formula  system  theory  remark  result
clean (010)-oriented NiSi surface (Pnma convention, b shorter than a and c)  surface Si atom (bonded to 4 Ni and Si, and to Cl and W of the adsorbate; 0.2 Å above the adsorbate-free surface's top heavy atom) beside intact adsorbed WOCl4, surface coverage 0.89 nm⁻²  r2SCAN ΔSCF on r2SCAN+rVV10 geometries  its lab check passed, but had no case like this; the thin slab distorts; the surface is metastable, as it has a lower form; at best metastable, as a reacted form is lower  BE(Si 2p3/2) relative to the Fermi edge with single-line experimental calibration 99.73 eV; binding energy offset of the silicon 2p3/2 photoemission peak from the substrate's own peak 0.16 eV; initial-state term of ΔEB(Si 2p3/2) relative to the substrate line 0.16 eV; final-state component of the Si 2p3/2 CLS (referenced to the substrate line) 0.00 eV
amorphous SiO2 with 4.1 Si-CH3 per nm²  surface Si atom (bonded to 3 O, and to O of the adsorbate; 1.2 Å below the adsorbate-free surface's top heavy atom) beside reacted RuO4 (turned into CH3O4Ru (with CH3 from the slab, on Si)), coverage 0.69 per nm²  HSE06 ΔSCF on r2SCAN+rVV10 geometries  its lab check passed, but had no case like this; one small patch, and a learned potential made the glass; other products may be lower  Si 2p3/2 XPS peak position on a binding-energy scale zeroed at the adsorbate-free surface's vacuum level and calibrated with one measured line 107.94 eV; binding energy offset of the silicon 2p3/2 photoemission peak from the substrate's own peak -0.17 eV
bare CoSi2(111), ending in a Si-Co-Si trilayer  surface Si atom (bonded to 3 Co and 3 Si, and to Al of the adsorbate; level with the adsorbate-free surface's top heavy atom) beside intact adsorbed AlEt3, coverage 0.91 per nm²  PBEsol ΔSCF on r2SCAN+rVV10 geometries  its lab check passed, but had no case like this; at best metastable, as a reacted form is lower  BE(Si 2p3/2) relative to the Fermi edge with single-line experimental calibration 98.99 eV; binding energy offset of the silicon 2p3/2 photoemission peak from the substrate's own peak -0.59 eV
clean (100) surface of silicon with p(2×2) ordering of buckled dimers  surface Si atom (bonded to 3 Si, and to Cl of the adsorbate; 0.3 Å below the adsorbate-free surface's top heavy atom) beside the adsorbed product of the step MoO2Cl2 → MoO2Cl* + Cl*, surface coverage 0.85 nm⁻²  HSE06 ΔSCF on r2SCAN+rVV10 geometries  its lab check passed, but had no case like this; the product may have lower forms; less sure, as electrons probably drifted into a level that the hole pulls down  Si 2p3/2 XPS peak position on a binding-energy scale zeroed at the adsorbate-free surface's vacuum level and calibrated with one measured line 105.16 eV; binding energy offset of the silicon 2p3/2 photoemission peak from the substrate's own peak 0.87 eV
amorphous Si3N4 with 4.3 NH2 and 4.3 NH per nm²  surface Si atom (bonded to 3 N, and to C of the adsorbate; 0.9 Å below the adsorbate-free surface's top heavy atom) beside reacted C2H4 (inserted into a surface Si-N bond), coverage 0.86 per nm²  PBEsol ΔSCF on r2SCAN+rVV10 geometries  its lab check passed, but had no case like this; one small patch, and a learned potential made the glass; the surface is metastable, as it has a lower form; other products may be lower  Si 2p3/2 XPS peak position on a binding-energy scale zeroed at the adsorbate-free surface's vacuum level and calibrated with one measured line 105.19 eV; binding energy offset of the silicon 2p3/2 photoemission peak from the substrate's own peak 0.08 eV